DFT results

When a free-standing [111] NW (diameter 1.33 nm) of IrAl (space group Pm-3m) (54 atoms per repeat, as Al27Ir27) is calculated with RPBE on rescaled r2SCAN geometries (remark: this method missed its lab check on elements' work functions), the work function is 4.81 eV.
We ran rev-vdW-DF2 on an ordered monolayer of the phosphonic acid C11H25O3P (R-PO(OH)2 → RPO3H* + ½ H2, R = undecyl) on bare Ru(0001) substrate (3.17 molecules per nm², 1 per cell) and found that its number of gauche bonds in the tails is 0 per cell, its mean number of bonds to the surface is 3 per molecule and its mean bond length from the molecule's O to the surface's Ru is 2.24 Å.
When tetrakis(dimethylamido)molybdenum adsorbed on a full inhibitor layer of acetylacetone (enol) (bound by Hacac + OH* → C5H7O2* + H2O; 3.6 per nm²), less one molecule per cell, on amorphous Al2O3 film surface with an areal OH density of 7.2/nm² (1.11 nm² cell, gas at 10 Pa) is calculated with transition-state theory on r2SCAN+rVV10 (remark: not checked against measurements; one patch of a glass that a learned potential made; the slab has a lower form; with estimated vibrations), the log10 of the equilibrium fractional coverage by the intact molecule, ignoring reactions (250 °C) is -8.2.
When an intermediate of the gas-phase ligand exchange WOF4 + AlH(CH3)2 → WH(O)F3 + Al(CH3)2F (singlet, with both the old and the new bonds) is calculated with ωB97X-V, the Al-F distance (bond that the reaction forms) is 1.77 Å and the Al-F Mayer bond order (bond that the reaction forms) is 0.69.
When the hafnium monovacancy (V_Hf) in monoclinic HfO2 (charge -4, no free-carrier scattering, 1e20 defects/cm³, 300 K, relaxation-time approximation) is calculated with PBEsol (partly with r2SCAN force constants) + T-matrix and Boltzmann transport (remark: the same calculation in r2SCAN missed its lab check on dopants that give free carriers; the defect's scattering is probably a little low; the change in the bonds probably reaches beyond the atoms calculated; the host's anharmonic force constants fit less well than usual; a lower structure may have been missed; this charge state may not be the stable one), the phonon frequency (below which 50% of the heat is carried) is 2.0 THz and the phonon mean free path (below which 50% of the heat is carried) is 21 nm.
We ran PBEsol ΔSCF on r2SCAN+rVV10 geometries on an Al atom (bonded to O and 2 C, and to 2 Rh of the surface) of intact adsorbed AlMe2(OiPr) on adsorbate-free Rh(111) (coverage 1.01 per nm²) (remark: its lab check passed, but had no case like this; partly dissociated, with a bond stretched by over 18%; its calibration, in a metal, may not carry over; at best metastable, as a reacted form is lower) and found that its core-level Al 2p3/2 binding energy (from the Fermi level, calibrated to one measured line) is 72.72 eV.
When the reaction Co(iPr-dad)* → Co* + iPr-dad* on Al/Co-terminated CoAl(110) (iPr-dad: 1,4-diisopropyl-1,4-diazabutadiene) is calculated with r2SCAN+rVV10//rev-vdW-DF2 (remark: this method puts whole depositions too far uphill; the energy of spin polarization is rev-vdW-DF2's; the program warned about an electronic state; the slab's lower magnetic state isn't used), the reaction energy (each species adsorbed separately) is -0.17 eV.
We ran scalar-relativistic Hartree-Fock on an isolated pair of neutral Cs and La atoms (lowest electronic state found, relative to the separate atoms) (remark: not checked against measurements) and found that its interaction energy (0.35 Å apart) is 10912.0 eV, its interaction energy (0.4 Å apart) is 7525.1 eV, its interaction energy (0.45 Å apart) is 5377.4 eV, its interaction energy (0.5 Å apart) is 3850.8 eV, its interaction energy (0.6 Å apart) is 2121.5 eV and its interaction energy (0.7 Å apart) is 1304.2 eV.
We ran HSE06 on an N dangling bond (backed by three Al) near the interface of Al2O3 on Al0.25Ga0.75N(0001) (1.3 Å into the Al0.25Ga0.75N from interface 2, the N face, (000-1), of Al0.25Ga0.75N against Al2O3) (remark: one site in one model) and found that its net spin moment (charge state +1) is 2 μB, its length of the N atom's shortest bond, to Al (charge state +1) is 1.885 Å, its intrinsic atomic orbital (IAO) charge of the N atom (charge state +1) is -0.73 e and its largest Hirshfeld spin of one atom, on N (charge state +1) is 0.72 μB.
When gaseous TiF(NMe2) (name: (dimethylamido)fluorotitanium) is calculated with PBE0-D3(BJ)//ωB97X-D3(BJ) (remark: the singlet is spin-contaminated, so the true gap is probably about twice this), the electronic energy of the singlet relative to the triplet is 0.40 eV.
When an O atom (bonded to 1 Ga and 2 Zn; 2.82 Å from the defect) at an O vacancy (charge 0; the missing O was bonded to 3 Ga; nearest metals Ga at 1.4 Å, Ga at 1.7 Å, Ga at 2.1 Å, Ga at 3.5 Å and Ga at 3.5 Å) in In-Ga-Zn oxide (amorphous, 1:3:2 metal atomic ratio) is calculated with LAK on r2SCAN geometries (remark: such values missed their lab check; a learned potential made the glass), the quadrupole coupling C_Q of ¹⁷O is 5.15 MHz.
When gaseous WO2 is calculated with ωB97X-D3(BJ) (remark: spin-contaminated), the dipole moment is 3.84 D.